DFT results

When AsGePZn (I2_12_12_1) (uniaxially strained by -2% along [010]) is calculated with PBE, the longest distance from Ge to its first shell of neighbours is 2.453 Å and the mean transverse strain is 0.637 %.